Simulation summary

crystal & symmetry & method & result \\
\hline
Hf$_{4}$Ta$_{3}$Hg$_{2}$B$_{12}$ & P$\bar{3}$m1, No. 164 & r2SCAN meta-GGA & volume 11 Å³ per atom \\
Al$_{2}$Te$_{3}$ & Cc, No. 9 & the study of doping limits (r2SCAN, against HSE06's band edges) & p-type doping limit above the valence-band top -0.17 eV; n-type doping limit below the conduction-band bottom 0.49 eV; lower doping limit -0.17 eV \\